KIn2CSb (P4mm, No. 99), ε_biax = +1.5% in the (001) plane by DFT (PBE) → average in-plane stress (tensile positive) 1.068 GPa
Sb2WO6 (Aea2, No. 41), ε_biax = -3% in the (001) plane by DFT-LDA → average in-plane stress (tensile positive) -7.212 GPa
Hf3Nb2O10 (I4/mmm, No. 139), ε_biax = +2.4% in the (001) plane by DFT (PBEsol) → average in-plane stress (tensile positive) 13.85 GPa
LaLuTa2O8 (C2), +2% biaxial strain in the (001) plane, other dimensions held by DFT (PBE) → average in-plane stress (tensile positive) 5.125 GPa